Calculated properties

Within r²SCAN+SOC, Ta5W4Mo (P4/mmm) (-3% uniaxial strain along [110]) is found to have a density of states within about 0.2 eV of the Fermi level of 0.653 states/eV per atom. FeB-type SiTi (Pnma) (+3.6% [001]/[100] shear strain) was studied in DFT-LDA, where its density of states within about 0.2 eV of the Fermi level equals 0.326 states/eV per atom. Within HSE06 hybrid DFT, Al₃CoHfNi₂Zr₂ (Amm2) (-1% biaxial strain parallel to (001)) is found to have a density of states within about 0.2 eV of the Fermi level of 0.452 states/eV per atom, an energy relative to the unstrained cell of 1.323 meV/atom and a mean in-plane stress, positive in tension of -1.989 GPa. MnCr2Co3 (C2/m) was studied in HISS, where its density of states within about 0.2 eV of the Fermi level equals 0.541 states/eV per atom. Within WC, La2Ni4GaSi3 (P-4m2) is found to have a density of states within about 0.2 eV of the Fermi level of 0.725 states/eV per atom. Within BEEF-vdW, STe₅Ti₃ (P3m1) ((0001) biaxial strain, ε∥ = +3%, ε⊥ = 0) is found to have a density of states within about 0.2 eV of the Fermi level of 0.539 states/eV per atom. Within DFT (PBEsol), Mo₅N₃Nb (P3m1) is found to have a density of states within about 0.2 eV of the Fermi level of 0.551 states/eV per atom. CdCoRuV (P4mm) was studied in AM05, where its density of states within about 0.2 eV of the Fermi level equals 0.534 states/eV per atom.